First-principles data

Ba2CuAgCd2S5 in #8, +1.5% equibiaxial strain in (001) by HSE06 hybrid DFT -> calculated minimum direct band gap 1.960 eV, energy difference ΔE with respect to the unstrained lattice 2.891 meV/atom, average in-plane stress (σxx + σyy)/2 (tensile > 0) 1.261 GPa
Cd2ZnSeSTe in #5 by r2SCAN+D4 -> conduction-band effective mass 0.12 m_e
CaGaH5 in #4, +3% equibiaxial strain in (001) by BLYP+D3(BJ) -> mean atomic volume 10.5 Å³/atom
HfMoCN in P-6 by r2SCAN+SOC -> mean atomic volume 11.9 Å³/atom
Sr2AuP in #166 by PBEsol+D3(BJ) -> ΔE relative to Fm-3m 123.3 meV/atom
Mo2CSi in #31 by r2SCAN meta-GGA -> DOS near EF (about ±0.2 eV) 0.542 states/eV per atom
ZnSiSb2 in #122, +1% equibiaxial strain in (100) by r2SCAN meta-GGA -> lowest zone-center optical phonon frequency (negative if imaginary) 61.00 cm-1
RbAuO2 in #12, constrained to the KAuO2 lattice by TASK -> median energy of optical transitions 7.724 eV
Y2In2GaN5 in #166 by DFT (PBEsol) -> Debye temperature derived from elastic moduli 448.7 K
6H-Ba4Ta2O9 in #176 by HSE06+BSE -> optical gap (lowest bright exciton) 4.766 eV, n at 589 nm including e–h interaction 2.031
Sc4As3Se in Cmmm, on the lattice of Sc4As3S by HSE06 hybrid DFT -> calculated E_gap 0.00 eV
HgZn5S3Te3 in #156 by r2SCAN meta-GGA (remark: without LO-TO splitting) -> highest phonon wavenumber at q = 0 (without LO–TO splitting) 324 cm-1
CaAu2AgZn2 in #164 by r2SCAN meta-GGA -> ρλ along the c-axis 20.03 10⁻¹⁶ Ω m²
SnNbGe2 in Pmc21 by PET-OMat-S (machine-learned potential) -> bulk modulus B 94 GPa
SbSeO in #139 by M06-SX -> calculated minimum direct band gap 0.960 eV
NiFeSe2 in #115 by r2SCAN-L (remark: not the ground state) -> magnetic moment 0.74 Bohr magnetons per atom
In3GaSb4 in Pm by r2SCAN meta-GGA (remark: without LO-TO splitting) -> highest phonon wavenumber at q = 0 (without LO–TO splitting) 201 cm-1
Ti4AgAl3 in #47 by PET-OMAD-S (machine-learned potential) -> bulk modulus B 111 GPa
CsRb2Bi in #225 by HSE06 hybrid DFT -> calculated E_gap 0.75 eV
Sr2MnHgO2Se2 in #8 by N12 -> magnetic moment 0.00 Bohr magnetons per atom
Mg3Hg3Se5Te in #156, constrained to the Cd3Hg3Se5Te lattice by PET-OMAD-S (machine-learned potential) (remark: without LO-TO splitting) -> highest phonon wavenumber at q = 0 (without LO–TO splitting) 275 cm-1
Mo3S2SeTe3 in #8 by rVV10 -> bulk modulus B 47 GPa
SrNi2In3 in #191 by DFT (PBEsol) -> bulk modulus B 77 GPa
ordered Zn0.75Hg0.25S0.25Se0.5Te0.25 in #25 by PET-OMAD-S (machine-learned potential) -> vt (polycrystal) 1.942 km s⁻¹, Debye temperature derived from elastic moduli 223.5 K
Sn3SSe5 in #146 by r2SCAN+D3(BJ) -> harmonic mean of the directional hole effective masses 0.966 m_e
BeCd3S4 in #215 by r2SCAN+D4 -> mean atomic volume 21.9 Å³/atom
Cs2MnCl5Br in #107 by DFT (PBEsol) -> magnetic moment 0.33 Bohr magnetons per atom
TiSn3C4 in #160 by r2SCAN meta-GGA -> conduction-band effective mass 0.76 m_e
ordered Hg0.75Zn0.25Se0.25Te0.75 in #25, +2.4% equibiaxial strain in (001) by r2SCAN meta-GGA -> energy difference ΔE with respect to the unstrained lattice 4.537 meV/atom, average in-plane stress (σxx + σyy)/2 (tensile > 0) 0.917 GPa
MgB2C2 in Pnnm, +1.8% shear strain between [010] and [001] by r2SCAN+D3(BJ)-ATM -> lowest zone-center optical phonon frequency (negative if imaginary) 153.7 cm-1, one-third of the trace of the high-frequency dielectric tensor 7.712, long-wavelength refractive index n∞ averaged over polarisation directions 2.777
ordered ZnS0.25Se0.75 in #156 by GW (G₀W₀@HSE06) -> calculated E_gap 3.05 eV
Fe2NiPb in F-43m by r2SCAN meta-GGA -> crystallographic density Dx 10.96 g/cm³, mean nearest-neighbor separation 2.648 Å, length of lattice vector a 6.116 Å, average distance from the Pb site to its 8 nearest neighbors 2.648 Å